Computed values

Q: What does r2SCAN give for LiPt<sub>2</sub>Al<sub>4</sub> (R-3m)?
A: The calculated density is 7.85 g/cc, the E<sub>coh</sub> per atom is 4.84 eV per atom and the N(E<sub>F</sub>) is 0.31 per eV per atom.

Q: What does r2SCAN+rVV10 give for Cu<sub>3</sub>Se<sub>2</sub> (P-42<sub>1</sub>m)?
A: The calculated density is 6.79 g/cc, the energy relative to the most stable decomposition products is -43 meV per atom, the E<sub>coh</sub> per atom is 3.74 eV per atom and the N(E<sub>F</sub>) is 0.79 per eV per atom.
In the lab, Cu3Se2 (P-421m) shows a density of 6.604 g/cm³ (umangite, X-ray density).